r²SCAN+rVV10 gives InGaP₂(100) (P4̄m2) [zincblende (110)] deposited on GaAs(110) (F4̄3m) an interfacial work of separation of 1.84 J/m^2, a shortest nearest-neighbor distance across the interface of 2.35 Å and an interfacial dipole energy of 0.176 eV. r²SCAN+rVV10 gives P213 CoSi(111) on P63mc AlN(0001)B, fit 2 (remark: this method failed a lab check: work of separation) an interfacial work of separation of 3.08 J/m^2.